Simulation summary

| formula | system | method | remark | result |
|---|---|---|---|---|
| aqueous Si–Si bond cleavage in SiH$_{2}$(OH)-SiH$_{3}$ (a cluster model of silicon) by H2O with the assistance of H$_{3}$PO$_{4}$ | 1 M etchant, +3 explicit H2O, direct reaction, no adduct formed | ωB97M-V/C-PCM//B3LYP-D4 | this method missed its lab check | Gibbs free energy of the reactant complex relative to the separated reactants at 25 °C 17.9 kJ/mol; Gibbs energy at 25 °C of the activated complex (forming Si···O, breaking Si···Si, transfer of 3 H) minus that of the isolated reactants 118.5 kJ/mol; free energy of the product complex with respect to the isolated reactants at 25 °C -83.7 kJ/mol |
| oxygen vacancy close to the interface between SiO$_{2}$ and the polar faces of 4H-SiC (model 3) | 3.2 Å inside the amorphous SiO$_{2}$ layer from interface 1, which it forms with the Si face ((0001)) of 4H-SiC, at a site with 2 bonds to Si | r2SCAN meta-GGA | one site in one model; the same calculation in HSE06 missed its lab check | effective correlation energy U_eff at charge state +1 -1.26 eV; effective correlation energy U_eff at charge state 0 6.30 eV; effective correlation energy U_eff at charge state -1 -1.98 eV |
| amorphous InGaZnO$_{4}$ with 6.9 OH groups/nm² | N atom (in C12H33HfN4; bonded to 2 C and Hf, and to Ga of the surface) of reacted Hf(NEtMe)4 (turned into C12H33HfN4 (with H from the slab, on Ga and O)), surface concentration Γ = 0.43 nm⁻² | r²SCAN on r²SCAN+rVV10 geometries | one small patch, and a learned potential made the glass; the surface is metastable, as it has a lower form; other products may be lower | initial-state Bader charge of N (no core hole) -1.25 e; Bader charge on N in the core-hole state, including the charge of the hole -1.19 e; screening electrons gained by the adsorbate with the core hole (Bader count, which overstates charge transfer) 0.25 |
| polar o-Hf$_{0.5}$Zr$_{0.5}$O$_{2}$ with 12.5% of the cations replaced by Gd and 3.12% of the O sites left vacant as compensation | in-plane lattice fixed to the polar phase's (001) plane at 0% biaxial strain, most stable orientation of this phase, one Hf$_{14}$Zr$_{14}$Gd$_{4}$O$_{62}$ special quasirandom structure | HSE06 on r²SCAN+rVV10 geometries | not checked against measurements | ΔE vs. polar Pca21 film 0.0 meV per formula unit |